First-principles data

r2SCAN + SOC run on Cd3ZnTe4 [I-42m] finished: thermoelectric power of the undoped crystal parallel to the a axis at 600 K = -618 μV/K, thermoelectric power of the undoped crystal parallel to the a axis at 900 K = -403 μV/K, intrinsic Seebeck coefficient along the c axis at 600 K = -604 μV/K, intrinsic Seebeck coefficient along the c axis at 900 K = -393 μV/K
r2SCAN + SOC run on Ta3S5 [P1] (remark: The undoped crystal's own electrons and holes change the coefficient by 10 μV/K or more up to 10²⁰ per cm³ at 300 K, up to 10²⁰ at 600 K and up to 10²⁰ at 900 K, and the second set's often at heavier doping and lower temperature too. Those values hang on the overlap, and on giving electrons and holes the same relaxation time. r2SCAN can close a real gap. HSE06 gives these bands no gap) finished: Seebeck coefficient S of the undoped material in its most conductive direction at room temperature = 18 μV/K, Seebeck coefficient S of the undoped material in its most conductive direction at 600 K = 37 μV/K, Seebeck coefficient S of the undoped material in its most conductive direction at 900 K = 70 μV/K, thermoelectric power of the undoped crystal along its second-best conducting axis at room temperature = -18 μV/K, thermoelectric power of the undoped crystal along its second-best conducting axis at 600 K = 10 μV/K, thermoelectric power of the undoped crystal along its second-best conducting axis at 900 K = 34 μV/K